Calculated properties

rhombohedral ZrCo3B2 [R-3m] by r2SCAN meta-GGA -> enthalpy of formation -0.48 eV per atom
Ca3Ag2Al7 [R-3m] by GGA-PBE -> enthalpy of formation -0.32 eV per atom
orthorhombic VO2 [Pbca] by HSE06 hybrid DFT -> enthalpy of formation -2.58 eV per atom [experimental value: V2O4 (α, P21/c): formation enthalpy -341.1 kcal/mol (298 K)]
orthorhombic Cs2LuO2F [Cmcm] by HSEsol -> enthalpy of formation -2.66 eV per atom
Zn(OH)F [P63mc] by r²SCAN+rVV10 -> enthalpy of formation -1.81 eV per atom
I [Ccce] by r²SCAN+D3 -> enthalpy of formation 0.04 eV per atom
monoclinic NiGaO(PO4) [C2/m] by r2SCAN meta-GGA -> enthalpy of formation -2.02 eV per atom
scheelite-type CaZnF4 by r2SCAN meta-GGA -> enthalpy of formation -3.40 eV per atom
hexagonal LiSrSb [P63/mmc] by r²SCAN+rVV10 -> enthalpy of formation -1.13 eV per atom
GdFeO3-type BiMnO3 by GGA-PBE -> enthalpy of formation -1.40 eV per atom
Mg3NiS4 [Pm-3m] by r²SCAN+rVV10 -> enthalpy of formation -1.35 eV per atom
rhombohedral LiSmS2 [R-3m] by GGA-PBEsol -> enthalpy of formation -1.84 eV per atom
HgSe [Pa-3] by GGA-PBE -> enthalpy of formation -0.13 eV per atom [experimental value: HgSe (F-43m): formation enthalpy -10.35 kcal/mol (298 K)]
vacancy-ordered double perovskite Cs2PdBr6 [Fm-3m] by r2SCAN meta-GGA -> enthalpy of formation -1.19 eV per atom
tetragonal Mg2Zr7Pt [P4mm] by r2SCAN meta-GGA -> enthalpy of formation -0.21 eV per atom
triclinic NbSiCl8 [P-1] by r²SCAN+rVV10 -> enthalpy of formation -1.54 eV per atom